DFT results

At the r2SCAN+U level, kutnahorite (CaMnC2O6) shows a root-mean-square displacement of oxygen along the c axis at 298 K of 0.122 angstrom and a root-mean-square displacement of oxygen perpendicular to the c axis at 298 K of 0.099 angstrom.

At the r2SCAN+rVV10 level, AgCN4H4 [P-1] shows a √⟨u_a²⟩ of N at 298 K of 0.138 angstrom, a root mean square displacement (RMSD) of N along the crystallographic b axis at 298 K of 0.169 angstrom, a root-mean-square displacement of nitrogen along the c axis at 298 K of 0.163 angstrom, a √⟨u_a²⟩ of H at 298 K of 0.192 angstrom, a root mean square displacement (RMSD) of H along the crystallographic b axis at 298 K of 0.210 angstrom and a root-mean-square displacement of hydrogen along the c axis at 298 K of 0.206 angstrom.

According to DFT-r2SCAN, h-RuZrP has a root-mean-square displacement of zirconium along the c axis at 298 K of 0.066 angstrom, a root-mean-square displacement of zirconium perpendicular to the c axis at 298 K of 0.062 angstrom, a root-mean-square displacement of ruthenium along the c axis at 298 K of 0.088 angstrom, a root-mean-square displacement of ruthenium perpendicular to the c axis at 298 K of 0.058 angstrom, a root-mean-square displacement of phosphorus along the c axis at 298 K of 0.062 angstrom and a root-mean-square displacement of phosphorus perpendicular to the c axis at 298 K of 0.069 angstrom.

At the r2SCAN+rVV10 level, Zn(NO3)2·2H2O [P2_1/c] shows a √⟨u_a²⟩ of Zn at 298 K of 0.110 angstrom, a root mean square displacement (RMSD) of Zn along the crystallographic b axis at 298 K of 0.112 angstrom, a root-mean-square displacement of zinc along the c axis at 298 K of 0.112 angstrom, a √⟨u_a²⟩ of N at 298 K of 0.111 angstrom, a root mean square displacement (RMSD) of N along the crystallographic b axis at 298 K of 0.113 angstrom and a root-mean-square displacement of nitrogen along the c axis at 298 K of 0.105 angstrom.

At the DFT-r2SCAN level, Y3WO9B [P6_3] shows a root-mean-square displacement of oxygen along the c axis at 298 K of 0.083 angstrom and a root-mean-square displacement of oxygen perpendicular to the c axis at 298 K of 0.084 angstrom.

At the DFT-r2SCAN level, SrBa2B6O12 [R-3c] shows a root-mean-square displacement of oxygen along the c axis at 298 K of 0.170 angstrom and a root-mean-square displacement of oxygen perpendicular to the c axis at 298 K of 0.094 angstrom.

According to r2SCAN+U, Ca3Ni2O7 [Cmc21] has a √⟨u_a²⟩ of O at 298 K of 0.088 angstrom, a root mean square displacement (RMSD) of O along the crystallographic b axis at 298 K of 0.088 angstrom and a root-mean-square displacement of oxygen along the c axis at 298 K of 0.092 angstrom.

According to DFT-r2SCAN, WY6O12 [R-3] has a root-mean-square displacement of yttrium along the c axis at 298 K of 0.065 angstrom, a root-mean-square displacement of yttrium perpendicular to the c axis at 298 K of 0.068 angstrom, a root-mean-square displacement of tungsten along the c axis at 298 K of 0.056 angstrom, a root-mean-square displacement of tungsten perpendicular to the c axis at 298 K of 0.055 angstrom, a root-mean-square displacement of oxygen along the c axis at 298 K of 0.077 angstrom and a root-mean-square displacement of oxygen perpendicular to the c axis at 298 K of 0.080 angstrom.

At the DFT-r2SCAN level, PtMgBi2O6 [P2_1/c] shows a √⟨u_a²⟩ of Bi at 298 K of 0.074 angstrom, a root mean square displacement (RMSD) of Bi along the crystallographic b axis at 298 K of 0.075 angstrom, a root-mean-square displacement of bismuth along the c axis at 298 K of 0.075 angstrom, a √⟨u_a²⟩ of Mg at 298 K of 0.080 angstrom, a root mean square displacement (RMSD) of Mg along the crystallographic b axis at 298 K of 0.076 angstrom and a root-mean-square displacement of magnesium along the c axis at 298 K of 0.076 angstrom.

According to DFT-r2SCAN, MgCa2F6 [P4_2/mnm] has a root-mean-square displacement of calcium along the c axis at 298 K of 0.082 angstrom, a root-mean-square displacement of calcium perpendicular to the c axis at 298 K of 0.109 angstrom, a root-mean-square displacement of magnesium along the c axis at 298 K of 0.080 angstrom, a root-mean-square displacement of magnesium perpendicular to the c axis at 298 K of 0.092 angstrom, a root-mean-square displacement of fluorine along the c axis at 298 K of 0.107 angstrom and a root-mean-square displacement of fluorine perpendicular to the c axis at 298 K of 0.130 angstrom.

According to r2SCAN+rVV10, Ba3LaInS6 [R-3c] has a root-mean-square displacement of barium along the c axis at 298 K of 0.098 angstrom, a root-mean-square displacement of barium perpendicular to the c axis at 298 K of 0.098 angstrom, a root-mean-square displacement of lanthanum along the c axis at 298 K of 0.077 angstrom, a root-mean-square displacement of lanthanum perpendicular to the c axis at 298 K of 0.095 angstrom, a root-mean-square displacement of indium along the c axis at 298 K of 0.079 angstrom and a root-mean-square displacement of indium perpendicular to the c axis at 298 K of 0.094 angstrom.

According to DFT-r2SCAN, RhLaGe2 [Cmcm] has a √⟨u_a²⟩ of La at 298 K of 0.083 angstrom, a root mean square displacement (RMSD) of La along the crystallographic b axis at 298 K of 0.080 angstrom, a root-mean-square displacement of lanthanum along the c axis at 298 K of 0.085 angstrom, a √⟨u_a²⟩ of Rh at 298 K of 0.087 angstrom, a root mean square displacement (RMSD) of Rh along the crystallographic b axis at 298 K of 0.078 angstrom and a root-mean-square displacement of rhodium along the c axis at 298 K of 0.084 angstrom.

At the r2SCAN+U level, CoTe6O13 [P-1] shows a √⟨u_a²⟩ of Co at 298 K of 0.089 angstrom, a root mean square displacement (RMSD) of Co along the crystallographic b axis at 298 K of 0.083 angstrom, a root-mean-square displacement of cobalt along the c axis at 298 K of 0.084 angstrom, a √⟨u_a²⟩ of Te at 298 K of 0.087 angstrom, a root mean square displacement (RMSD) of Te along the crystallographic b axis at 298 K of 0.087 angstrom and a root-mean-square displacement of tellurium along the c axis at 298 K of 0.087 angstrom.

At the r2SCAN+U level, Ba2FeO4 [P21/c] shows a √⟨u_a²⟩ of O at 298 K of 0.120 angstrom, a root mean square displacement (RMSD) of O along the crystallographic b axis at 298 K of 0.114 angstrom and a root-mean-square displacement of oxygen along the c axis at 298 K of 0.127 angstrom.

According to r2SCAN+U, Mn2ZnMgO6 [R3] has a root-mean-square displacement of magnesium along the c axis at 298 K of 0.071 angstrom, a root-mean-square displacement of magnesium perpendicular to the c axis at 298 K of 0.070 angstrom, a root-mean-square displacement of zinc along the c axis at 298 K of 0.084 angstrom, a root-mean-square displacement of zinc perpendicular to the c axis at 298 K of 0.071 angstrom, a root-mean-square displacement of manganese along the c axis at 298 K of 0.058 angstrom and a root-mean-square displacement of manganese perpendicular to the c axis at 298 K of 0.053 angstrom.

According to r2SCAN+U, MgNiSi2O6 [C2/c] has a √⟨u_a²⟩ of Si at 298 K of 0.057 angstrom, a root mean square displacement (RMSD) of Si along the crystallographic b axis at 298 K of 0.060 angstrom, a root-mean-square displacement of silicon along the c axis at 298 K of 0.057 angstrom, a √⟨u_a²⟩ of O at 298 K of 0.071 angstrom, a root mean square displacement (RMSD) of O along the crystallographic b axis at 298 K of 0.073 angstrom and a root-mean-square displacement of oxygen along the c axis at 298 K of 0.069 angstrom.